orthorhombic Sc3NiSi3 in Pnma, #62 | r2SCAN meta-GGA | Sc 3d partial density of states at the Fermi level per eV per Sc atom 0.74 | Ni 3d partial density of states at the Fermi level per eV per Ni atom 0.45 | Si 3p partial density of states at the Fermi level per eV per Si atom 0.18
Bi2CoPd3O8 in P-1 | r²SCAN+U | Bi 6s partial density of states at the Fermi level per eV per Bi atom 0.082 | Bi 6p partial density of states at the Fermi level per eV per Bi atom 0.038 | Co 3d partial density of states at the Fermi level per eV per Co atom 0.17 | Pd 4d partial density of states at the Fermi level per eV per Pd atom 0.37 | O 2p partial density of states at the Fermi level per eV per O atom 0.15
orthorhombic TiRuPt in Amm2, #38 | r2SCAN meta-GGA | Ti 3d partial density of states at the Fermi level per eV per Ti atom 0.55 | Ru 4d partial density of states at the Fermi level per eV per Ru atom 0.94 | Pt 5d partial density of states at the Fermi level per eV per Pt atom 0.34
tetragonal TiNi2Ir in P4/mmm, #123 | r2SCAN meta-GGA | Ti 3d partial density of states at the Fermi level per eV per Ti atom 0.18 | Ni 3d partial density of states at the Fermi level per eV per Ni atom 0.66 | Ir 5d partial density of states at the Fermi level per eV per Ir atom 0.42
hexagonal Mn4GeC2As in P-6m2, #187 | r2SCAN meta-GGA | Mn 3d partial density of states at the Fermi level per eV per Mn atom 0.44 | Ge 4s partial density of states at the Fermi level per eV per Ge atom 0.029 | Ge 4p partial density of states at the Fermi level per eV per Ge atom 0.14 | C 2p partial density of states at the Fermi level per eV per C atom 0.13 | As 4s partial density of states at the Fermi level per eV per As atom 0.062 | As 4p partial density of states at the Fermi level per eV per As atom 0.27
Nb6IrSn in Pm-3 | r2SCAN meta-GGA | Nb 4d partial density of states at the Fermi level per eV per Nb atom 1.06 | Ir 5d partial density of states at the Fermi level per eV per Ir atom 0.59 | Sn 5s partial density of states at the Fermi level per eV per Sn atom 0.036 | Sn 5p partial density of states at the Fermi level per eV per Sn atom 0.17
Mg3Pd4As in R-3m | r2SCAN meta-GGA | Pd 4d partial density of states at the Fermi level per eV per Pd atom 0.18 | As 4s partial density of states at the Fermi level per eV per As atom 0.066 | As 4p partial density of states at the Fermi level per eV per As atom 0.36
tetragonal Sc4GaS3 in I4/mmm, #139 | r2SCAN meta-GGA | Sc 3d partial density of states at the Fermi level per eV per Sc atom 0.39 | Ga 4s partial density of states at the Fermi level per eV per Ga atom 0.002 | Ga 4p partial density of states at the Fermi level per eV per Ga atom 0.17 | S 3p partial density of states at the Fermi level per eV per S atom 0.040
tetragonal LaTa2Al4 in I4/mmm, #139 | r2SCAN meta-GGA | La 5d partial density of states at the Fermi level per eV per La atom 0.67 | La 4f partial density of states at the Fermi level per eV per La atom 0.060 | Ta 5d partial density of states at the Fermi level per eV per Ta atom 1.14 | Al 3p partial density of states at the Fermi level per eV per Al atom 0.24
monoclinic NiFe2Se4 in C2/m, #12 | r2SCAN meta-GGA | Ni 3d partial density of states at the Fermi level per eV per Ni atom 0.35 | Fe 3d partial density of states at the Fermi level per eV per Fe atom 0.34 | Se 4p partial density of states at the Fermi level per eV per Se atom 0.31
W2Al5 in P4/mbm | r2SCAN meta-GGA | W 5d partial density of states at the Fermi level per eV per W atom 0.81 | Al 3p partial density of states at the Fermi level per eV per Al atom 0.19
monoclinic Y4AsS2 in C2/m, #12 | r2SCAN meta-GGA | Y 4d partial density of states at the Fermi level per eV per Y atom 0.64 | As 4s partial density of states at the Fermi level per eV per As atom 0.002 | As 4p partial density of states at the Fermi level per eV per As atom 0.12 | S 3p partial density of states at the Fermi level per eV per S atom 0.050
monoclinic La2Fe4Sb5 in Cm, #8 | r2SCAN meta-GGA | La 5d partial density of states at the Fermi level per eV per La atom 0.35 | La 4f partial density of states at the Fermi level per eV per La atom 0.083 | Fe 3d partial density of states at the Fermi level per eV per Fe atom 0.67 | Sb 5s partial density of states at the Fermi level per eV per Sb atom 0.023 | Sb 5p partial density of states at the Fermi level per eV per Sb atom 0.19
tetragonal Ti2RhIn in P4/mmm, #123 | r2SCAN meta-GGA | Ti 3d partial density of states at the Fermi level per eV per Ti atom 1.44 | Rh 4d partial density of states at the Fermi level per eV per Rh atom 0.28 | In 5s partial density of states at the Fermi level per eV per In atom 0.026 | In 5p partial density of states at the Fermi level per eV per In atom 0.14
MgZr2Ge2 in P4/mbm | r2SCAN meta-GGA | Zr 4d partial density of states at the Fermi level per eV per Zr atom 0.74 | Ge 4s partial density of states at the Fermi level per eV per Ge atom 0.004 | Ge 4p partial density of states at the Fermi level per eV per Ge atom 0.14
orthorhombic Sr3Pd2Zn in Pnma, #62 | r2SCAN meta-GGA | Sr 4d partial density of states at the Fermi level per eV per Sr atom 0.53 | Pd 4d partial density of states at the Fermi level per eV per Pd atom 0.11 | Zn 3d partial density of states at the Fermi level per eV per Zn atom 0.007
rhombohedral CuTi16S32 in R3m, #160 | r2SCAN meta-GGA | Cu 3d partial density of states at the Fermi level per eV per Cu atom 0.046 | Ti 3d partial density of states at the Fermi level per eV per Ti atom 0.32 | S 3p partial density of states at the Fermi level per eV per S atom 0.040
tetragonal CuAgAu6 in P4/mmm, #123 | r2SCAN meta-GGA | Cu 3d partial density of states at the Fermi level per eV per Cu atom 0.074 | Ag 4d partial density of states at the Fermi level per eV per Ag atom 0.035 | Au 5d partial density of states at the Fermi level per eV per Au atom 0.095
ScGaGe in Cmcm | r2SCAN meta-GGA | Sc 3d partial density of states at the Fermi level per eV per Sc atom 0.81 | Ga 4s partial density of states at the Fermi level per eV per Ga atom 0.045 | Ga 4p partial density of states at the Fermi level per eV per Ga atom 0.38 | Ge 4s partial density of states at the Fermi level per eV per Ge atom 0.031 | Ge 4p partial density of states at the Fermi level per eV per Ge atom 0.21
trigonal MgZrAu2Zn2 in P-3m1, #164 | r2SCAN meta-GGA | Zr 4d partial density of states at the Fermi level per eV per Zr atom 1.69 | Au 5d partial density of states at the Fermi level per eV per Au atom 0.11 | Zn 3d partial density of states at the Fermi level per eV per Zn atom 0.010
trigonal La2Ag2SnSi in P3m1, #156 | r2SCAN meta-GGA | La 5d partial density of states at the Fermi level per eV per La atom 0.21 | La 4f partial density of states at the Fermi level per eV per La atom 0.016 | Ag 4d partial density of states at the Fermi level per eV per Ag atom 0.020 | Sn 5s partial density of states at the Fermi level per eV per Sn atom 0.002 | Sn 5p partial density of states at the Fermi level per eV per Sn atom 0.062 | Si 3p partial density of states at the Fermi level per eV per Si atom 0.056
tetragonal PdSe in P4_2/mmc, #131 | r2SCAN meta-GGA | Pd 4d partial density of states at the Fermi level per eV per Pd atom 0.18 | Se 4p partial density of states at the Fermi level per eV per Se atom 0.18
tetragonal Ni14SnSb in P4/mmm, #123 | r2SCAN meta-GGA | Ni 3d partial density of states at the Fermi level per eV per Ni atom 0.97 | Sn 5s partial density of states at the Fermi level per eV per Sn atom 0.086 | Sn 5p partial density of states at the Fermi level per eV per Sn atom 0.22 | Sb 5s partial density of states at the Fermi level per eV per Sb atom 0.081 | Sb 5p partial density of states at the Fermi level per eV per Sb atom 0.22
orthorhombic VMo15 in Cmmm, #65 | r2SCAN meta-GGA | V 3d partial density of states at the Fermi level per eV per V atom 0.61 | Mo 4d partial density of states at the Fermi level per eV per Mo atom 0.42
hexagonal Er5Ru19P12 in P-62m, #189 | r2SCAN meta-GGA | Er 5d partial density of states at the Fermi level per eV per Er atom 0.34 | Ru 4d partial density of states at the Fermi level per eV per Ru atom 0.56 | P 3p partial density of states at the Fermi level per eV per P atom 0.12
monoclinic BaFe2IrO6(O2) in C2/m, #12 | r²SCAN+U | Ba 5d partial density of states at the Fermi level per eV per Ba atom 0.009 | Fe 3d partial density of states at the Fermi level per eV per Fe atom 0.010 | Ir 5d partial density of states at the Fermi level per eV per Ir atom 0.30 | O 2p partial density of states at the Fermi level per eV per O atom 0.062
monoclinic Ag4O3 in C2/c, #15 | r2SCAN meta-GGA | Ag 4d partial density of states at the Fermi level per eV per Ag atom 0.15 | O 2p partial density of states at the Fermi level per eV per O atom 0.23
tetragonal LaScHfIr2 in I-4m2, #119 | r2SCAN meta-GGA | La 5d partial density of states at the Fermi level per eV per La atom 1.27 | La 4f partial density of states at the Fermi level per eV per La atom 0.086 | Sc 3d partial density of states at the Fermi level per eV per Sc atom 0.60 | Hf 5d partial density of states at the Fermi level per eV per Hf atom 0.85 | Ir 5d partial density of states at the Fermi level per eV per Ir atom 0.19
orthorhombic V4As2N in Pbam, #55 | r2SCAN meta-GGA | V 3d partial density of states at the Fermi level per eV per V atom 0.99 | As 4s partial density of states at the Fermi level per eV per As atom 0.015 | As 4p partial density of states at the Fermi level per eV per As atom 0.085 | N 2p partial density of states at the Fermi level per eV per N atom 0.12
Sr4Fe3InO12 in Im-3m | r²SCAN+U | Sr 4d partial density of states at the Fermi level per eV per Sr atom 0.002 | Fe 3d partial density of states at the Fermi level per eV per Fe atom 0.091 | In 5s partial density of states at the Fermi level per eV per In atom 0.013 | In 5p partial density of states at the Fermi level per eV per In atom 0.005 | O 2p partial density of states at the Fermi level per eV per O atom 0.11
orthorhombic BaRh2Si in Pmmn, #59 | r2SCAN meta-GGA | Ba 5d partial density of states at the Fermi level per eV per Ba atom 0.26 | Rh 4d partial density of states at the Fermi level per eV per Rh atom 0.29 | Si 3p partial density of states at the Fermi level per eV per Si atom 0.29
tetragonal FeIr3Al4 in I4/mmm, #139 | r2SCAN meta-GGA | Fe 3d partial density of states at the Fermi level per eV per Fe atom 0.41 | Ir 5d partial density of states at the Fermi level per eV per Ir atom 0.14 | Al 3p partial density of states at the Fermi level per eV per Al atom 0.077